We ran r2SCAN+rVV10, for its lowest face on Cs4RbTh10Ga24 (Pmm2, No. 25) and found that its surface energy is 0.11 J/m² and its work function is 1.98 eV.
We ran r2SCANh on CdTe2 (Pa-3) and found that its volume is 31 Å³/atom.
We ran r2SCAN+rVV10 on ordered Mg2PI0.5Br0.5 (I-42m, No. 121) and found that its shear modulus is 14 GPa and its Young's modulus is 38 GPa.
When the (010) HfPd2Ag2 surface (Cmcm, No. 63) is calculated with PBEsol, the work function is 4.4 eV.
We ran r2SCAN on TaNbWOs (F-43m) and found that its net magnetic moment is 0.0 μB/atom.
When CsGaSe2-mC16 (C2/c) is calculated with r2SCAN+rVV10, the bulk modulus is 17 GPa.
When InCr2Ti3N4 (P63/mmc, No. 194) is calculated with r2SCAN, the shear modulus is 133 GPa and the Young's modulus is 328 GPa.
We ran r2SCAN on LiTa3C2S2 (R-3m, No. 166) and found that its density is 10.11 g/cm³, its energy above competing phases is 29 meV/atom, its cohesive energy is 6.86 eV/atom and its states at Fermi level is 0.11 per eV per atom.